Computed values

InGaN2 [P3m1] | DFT-PBE | frequency of the lowest Γ-point optical mode (negative values denote imaginary frequencies) 105.4 cm⁻¹
orthorhombic AgSi₄ [Fmmm, No. 69] | DFT-PBEsol | atomic volume 17 Å^3/atom
monoclinic Ge₂SiN₄ [P2₁/m, No. 11] | DFT-PBEsol | calculated E_g (direct) 2.935 eV
Sc2BiSbSe4Te2, sheet | WC | calculated bandgap 1.3 eV
WMoRu6 [P-6m2], +1% biaxial strain in the (0001) plane | DFT-PBEsol | atomic volume 14 Å^3/atom
tetragonal BAlP₂ [P-4m2, No. 115] | DFT-PBE | atomic volume 16 Å^3/atom
cubic CuZr [Pm-3m, No. 221], under biaxial strain of -1.5% in the (111) plane | DFT (LDA) (remark: without LO-TO splitting) | maximum zone-center phonon frequency (no LO-TO splitting) 176 cm⁻¹
Al3GaN2As2 [Fmm2] | PET-OMAD-S (machine-learned potential) (remark: without LO-TO splitting) | maximum zone-center phonon frequency (no LO-TO splitting) 548 cm⁻¹